formula  space group  case  functional  result
θ-Al2Cu  -  Pt substitutional on Cu, 25% Pt-doped  SCAN  density of states N(E) averaged over approximately E_F ± 0.4 eV 0.333 states/eV per atom
ScAl  R-3m  Zn substitutional on Al, +4.5% (111) epitaxial strain, dopant fraction 1/16  r2SCAN meta-GGA  density of states N(E) averaged over approximately E_F ± 0.4 eV 0.521 states/eV per atom
WMoN2  P3m1  neutral Mo vacancy (site 1 of 2), under -2% of biaxial strain in the (0001) plane, 32-atom cell  PW91  density of states N(E) averaged over approximately E_F ± 0.4 eV 0.340 states/eV per atom
TiV3Al2C2  P3m1  Ga substituting for Al (next to 6 Al and 6 V), 1 in 8  DFT (PBEsol)  density of states N(E) averaged over approximately E_F ± 0.4 eV 0.503 states/eV per atom
SrPt2  Fd-3m  neutral Sr vacancy, 24-atom cell  TPSS  density of states N(E) averaged over approximately E_F ± 0.4 eV 0.509 states/eV per atom
P  Cmce  -  PBE+D3(BJ)  density of states N(E) averaged over approximately E_F ± 0.4 eV 0.074 states/eV per atom
Co4NiSi10  R-3m  Sn substituting for Si (site 5 of 5), 3.33% Sn  PW91  density of states N(E) averaged over approximately E_F ± 0.4 eV 0.268 states/eV per atom
Nb8N5  Cmmm  Sb substitutional on Nb (4-fold site), 1 in every 16 substituted  DFT (PBE)  density of states N(E) averaged over approximately E_F ± 0.4 eV 0.512 states/eV per atom
CaGe2  P6_3mc  In substitutional on Ge (site 2 of 2), 1 in every 16 substituted  DFT (PBE)  density of states N(E) averaged over approximately E_F ± 0.4 eV 0.118 states/eV per atom
ScTaC2  R-3m  neutral Ta vacancy, 28-atom cell  DFT (PBEsol)  density of states N(E) averaged over approximately E_F ± 0.4 eV 0.336 states/eV per atom
Zr2Ta5C7  P-1  neutral Zr-on-Ta antisite (site 3 of 3), 28-atom cell  DFT (PBEsol)  density of states N(E) averaged over approximately E_F ± 0.4 eV 0.287 states/eV per atom
NbWC2  P4/mmm  -  RPBE  density of states N(E) averaged over approximately E_F ± 0.4 eV 0.449 states/eV per atom; energy relative to the composition-weighted average of NbC and WC in their Fm-3m forms -7.115 meV per atom
ZrPtSe3Te  P3m1  Sb substitutional on Te, 1 in every 4 substituted  PBE+D3(BJ)  density of states N(E) averaged over approximately E_F ± 0.4 eV 0.374 states/eV per atom
TaNbCN  Pmm2  O substitutional on N, 12.5% O-doped  DFT (PBE)  density of states N(E) averaged over approximately E_F ± 0.4 eV 0.492 states/eV per atom
As4P  Cm  neutral As vacancy (site 4 of 8), calculated in a cell of 30 atoms  DFT (PBE)  density of states N(E) averaged over approximately E_F ± 0.4 eV 0.261 states/eV per atom
Cd2SSe  R-3m  -  r2SCAN meta-GGA  density of states N(E) averaged over approximately E_F ± 0.4 eV 0.058 states/eV per atom